{"formula": "bcc V(110) contact to orthorhombic SiS₂(010), fit 3", "xc": "r²SCAN+rVV10 with HSE06 band edges", "remark": "this method failed a lab check: a barrier's change between two metals on one substrate", "electron barrier [eV]": 1.91, "hole barrier [eV]": 1.97}
{"formula": "Li in Al at 700 K", "xc": "DFT-r2SCAN", "free energy of segregation to grain boundaries [eV]": -0.209, "segregation energy at the deepest site [eV]": -0.215, "volume added per dissolved atom [Å³]": 0.277}
{"formula": "Pm-3m TiRu(110) on P212121 GeF2(011)", "xc": "r²SCAN+rVV10", "shortest distance across [Å]": 2.01, "interface dipole [eV]": -0.0255}
{"formula": "tetragonal W₂B(001) contact to hexagonal Al₅C₃N(0001)", "xc": "r²SCAN+rVV10 with HSE06 band edges", "remark": "this method failed a lab check: a barrier's change between two metals on one substrate", "electron barrier [eV]": 0.541, "hole barrier [eV]": 1.76}